First-principles data

With DD-PBE0 on HSE06 geometries, we obtain for the B interstitial (B$_{\mathrm{i}}$) in baddeleyite-type HfO$_{2}$ (charge +2, spin 1/2, about C1 symmetry, nucleus: Hf with 7 O at 2.01 to 2.32 Å, 4.5 Å from the atom with the most spin) (remark: this charge is never the stable one) a Voronoi spin population of the atom of 0.010 electrons. Calculations on C on O's site in HfZrO4 (Pc) (polar orthorhombic phase, Hf and Zr in alternate (001) planes, charge +3, spin 1/2, on the O site with 2 Hf and 2 Zr at a mean 2.19 Å, about C1 symmetry, nucleus: Hf with 7 O at 2.03 to 2.25 Å, 3.2 Å from the atom with the most spin) with r2SCAN on HSE06 geometries yield a Voronoi spin population of the atom of 0.012 electrons. With r2SCAN on HSE06 geometries, we obtain for the Mg-P pair (MgSi–PSi) in α-quartz SiO$_{2}$ (P3$_{2}$21) (charge 0, spin 1/2, about C1 symmetry, nucleus: P with 4 O at 1.48 to 1.55 Å, part of the defect, 4.16 Å from the atom with the most spin) (remark: HSE06, which gave the structure, may spread the hole too far) a Voronoi spin population of the atom of 0.000 electrons. With r2SCAN on HSE06 geometries, we obtain for the vacancy-O pair (V$_{\mathrm{Si}}$–O$_{\mathrm{i}}$) in beta-Si$_{3}$N$_{4}$ (P6$_{3}$/m) (charge -3, spin 1/2, about Cs symmetry, nucleus: Si with 4 N at 1.72 to 1.74 Å, 4.1 Å from the atom with the most spin, mean of 2 alike) a Voronoi spin population of the atom of 0.001 electrons. With PBEsol on HSE06 geometries, we obtain for the C interstitial (C$_{\mathrm{i}}$) in zinc-blende Si$_{0.5}$Ge$_{0.5}$ (an ordered alloy, charge +1, spin 1/2, about C2v symmetry, nucleus: Si with 1 C at 1.84 Å and 3 Ge at 2.38 to 2.52 Å, 1.84 Å from the atom with the most spin, mean of 2 alike) (remark: sensitive to the k-mesh) a Voronoi spin population of the atom of 0.016 electrons. With HSE06, we obtain for a Ga dopant on an Al site (GaAl) in α-Al$_{2}$O$_{3}$ (R-3c) (charge +1, spin 1/2, about C1 symmetry, nucleus: Al with 6 O at 1.85 to 1.97 Å, 3.33 Å from the atom with the most spin) a Voronoi spin population of the atom of -0.001 electrons, a s-projected spin magnetization within the atom's PAW sphere of -0.001 electrons and a p-orbital spin population in the atom's PAW sphere of -0.001 electrons. Calculations on substitutional Rh (RhSi) in Si (charge 0, spin 1/2, about C3v symmetry, nucleus: Rh with 4 Si at 2.30 to 2.34 Å, part of the defect, 2.34 Å from the atom with the most spin) with DD-PBE0 on HSE06 geometries (remark: sensitive to the k-mesh) yield a Voronoi spin population of the atom of 0.215 electrons. Calculations on an Al dopant on a Si site (AlSi) in zircon-type HfSiO$_{4}$ (charge 0, spin 1/2, about Cs symmetry, nucleus: Hf with 8 O at 2.09 to 2.35 Å, 2.35 Å from the atom with the most spin) with r2SCAN on HSE06 geometries (remark: a lower, rearranged state exists) yield a Voronoi spin population of the atom of -0.009 electrons.